First-principles data

When Ba4FeTaO8 (space group Cmmm) (at 600 K) is calculated with r²SCAN+U, the median MFP of heat-carrying phonons is 18 nm, the median group velocity of heat-carrying phonons is 2.5 km s⁻¹ and the median phonon lifetime (heat-carrying modes) is 6.3 ps.

When HoRh2B2C (space group I4/mmm) is calculated with r2SCAN, the Eliashberg coupling constant λ is 0.41, the partial λ of the lowest three phonon branches relative to λ_tot is 26 %, the superconducting critical temperature Tc in the absence of 4f moments is 0.44 K, the anisotropic superconducting Tc neglecting 4f magnetic moments is 0.73 K, the Tc (McMillan, no 4f moments) is 0.54 K and the critical temperature Tc from the Allen–Dynes formula with the 4f electrons treated as nonmagnetic is 0.55 K.

When CuBaP2O7 (space group P-1) is calculated with r²SCAN and HSE06, the ν of the strongest IR band is 1040 cm^-1, the highest infrared intensity among the vibrational modes is 1436 km/mol, the total infrared intensity is 6978 km/mol and the highest polar longitudinal optical phonon frequency is 1251 cm^-1.

We ran r²SCAN+U and HSE06 on SnV2O6 (space group P-31m) and found that its highest polar longitudinal optical phonon frequency is 810 cm^-1.